1. a-SiO2 slab with 4.1 surface OH per nm², tetrakis(ethylmethylamido)hafnium adsorbed on a full inhibitor layer of (dimethylamino)trimethylsilane (bound by SiMe3(NMe2) + H* → SiC3H9* + C2H7N; 2.8 per nm²), less one molecule per cell,, cell footprint 1.45 nm²: transition-state theory on optB88-vdW//r2SCAN+rVV10 (remark: not checked against measurements; one patch of a glass that a learned potential made; the slab has a lower form; with estimated vibrations) log10 of the rate constant for non-dissociative desorption in s⁻¹ at 150 °C 7.6, log10 of the rate constant for non-dissociative desorption in s⁻¹ at 250 °C 10.0, log10 of the rate constant for non-dissociative desorption in s⁻¹ at 350 °C 11.7